## rhombohedral Rh4Zr3 (R-3)
DFT (r2SCAN) results
Drude plasma frequency: 2.6 eV
v_F,rms: 0.26 ×10⁶ m/s
ħω_ln: 7.2 meV
α²F(ω)/ω-weighted RMS phonon energy: 12 meV
electron-phonon coupling constant λ times mean square phonon energy: 120 meV²
median phonon energy weighted by α²F(ω)/ω: 8.5 meV

## monoclinic AgIrS2O8 (C2/m)
DFT (r2SCAN) results
band center of the strongest IR absorption: 914 cm-1
intensity of the strongest infrared line: 3517 km/mol
total integrated IR intensity: 8825 km/mol
highest polar LO phonon frequency: 1279 cm-1